Simulation summary

| Compound | Symmetry | Case | Method | Result |
|---|---|---|---|---|
| Sc3ZrTi | Amm2 | - | DFT (r2SCAN) | nearest-neighbour Sc–Ti distance 2.84 Å; nearest-neighbour Sc–Sc distance 3.05 Å; nearest-neighbour Zr–Ti distance 3.06 Å |
| RuCuSn4 | I4/mcm | - | DFT (r2SCAN) | average partial charge on ruthenium by Bader partitioning -0.80 e; average partial charge on copper by Bader partitioning -0.03 e; average partial charge on tin by Bader partitioning 0.21 e |
| Hf3Cu2 | I4/mmm | - | DFT (r2SCAN) | modulus of rigidity (G) 57.3 GPa; modulus of elasticity in tension 149 GPa; Poisson ratio (ν) 0.30; ρ 12.4 g/cm^3; bulk modulus of elasticity 125 GPa; elastic anisotropy index Aᵁ 0.44 |
| LaMg4Pt2 | P42/mnm | - | DFT (r2SCAN) | ωp 4.21 eV; root mean square (RMS) electron velocity on the Fermi surface 5.43 ×10⁵ m/s; λ × ρ0 16.0 ×10⁻¹⁶ Ω m²; minimum plasma energy ħω_p 3.91 eV; ωp,max 4.76 eV; resistivity scaling figure of merit ρλ for the best axis 12.4 ×10⁻¹⁶ Ω m² |
| Nd2MgCu2 | P4/mbm | - | DFT (r2SCAN) | nearest-neighbour Cu–Cu distance 2.67 Å; nearest-neighbour Nd–Cu distance 2.99 Å; nearest-neighbour Mg–Cu distance 3.13 Å |
| C13H17NO3 | Cc | - | r2SCAN+rVV10 shifted to the HSE06 gap | refractive index n at 50° from [100] (λ = 589 nm) 1.55; refractive index at 589 nm for light polarized along b 1.72; refractive index at 589 nm at 25° to the c axis 1.75 |
| Nb12NiGa3 | Pmmm | - | DFT (r2SCAN) | Ni-site Vzz 0.01 ×10²¹ V/m² |
| LaZnFeTiO6 | Pc | - | r2SCAN+U | number of electrons in occupied 3d states per Fe atom 5.7; Fe 3d-band center vs. VBM (occupied states) -5.49 eV; number of electrons in occupied 3d states per Ti atom 1.9; Ti 3d-band center vs. VBM (occupied states) -3.09 eV; number of electrons in occupied 2p states per O atom 5.0; O 2p-band center vs. VBM (occupied states) -2.36 eV |
| Sr2Mg6Ga3 | P-62m | - | DFT (r2SCAN) | Sr-site Vzz -0.51 ×10²¹ V/m²; EFG asymmetry (Sr) 0.00; size of the Sr NMR quadrupolar coupling CQ 3.78 MHz; highest ν_NQR(Sr) 0.631 MHz; Ga-site Vzz -2.56 ×10²¹ V/m²; EFG asymmetry (Ga) 0.76 |
| KAg3Te2 | C2/m | - | hybrid DFT (HSE06) | calculated Eg^dir 1.00 eV; calculated fundamental gap including spin–orbit effects 0.80 eV; calculated minimum direct band gap with spin-orbit coupling 0.85 eV |
| C8H16N2S4 | P21/c | - | r2SCAN+rVV10 | formation energy relative to the convex hull 140 meV atom⁻¹; crystal binding energy relative to isolated atoms 4.12 eV per atom; ρ 1.50 g/cm^3 |
| RbFeInCl6 | C2 | - | hybrid DFT (HSE06) | calculated Eg^dir 3.55 eV |
| Ho2RuB6 | Pbam | - | DFT (r2SCAN) | E_f -0.78 eV per atom |
| Sc2Ni2Zn | C2/c | - | DFT (r2SCAN) | average partial charge on scandium by Bader partitioning 1.50 e; average partial charge on nickel by Bader partitioning -1.19 e; average partial charge on zinc by Bader partitioning -0.61 e |
| SrPdPtSn2 | P4/nmm | 119Sn Mössbauer spectrum | DFT (r2SCAN) | mean IS (vs. CaSnO3 or SnO2) 1.80 mm/s |
| PrEr3S6 | P21/m | - | DFT (r2SCAN) | bulk/shear modulus ratio 2.06; longitudinal speed of sound 4.69 km/s; shear-wave speed cs 2.54 km/s; mean acoustic wave velocity 2.84 km/s; Debye temp. 296 K; glass limit of κ_lat 0.67 W m⁻¹ K⁻¹ |